Simulation summary

At the DFT-PBE level, As4Fe3Na4 (space group P-42m) shows an E_f of -0.29 eV per atom.

At the DFT-r2SCAN level, Bi3Pt2Sn3 (space group R-3) shows an E_f of -0.26 eV per atom.

At the DFT-HSE06 level, CaFe2O4-type BaGd2O4 shows an E_f of -3.29 eV per atom.

According to DFT-r2SCAN, H3LaPt (space group Cmcm) has an E_f of -0.66 eV per atom.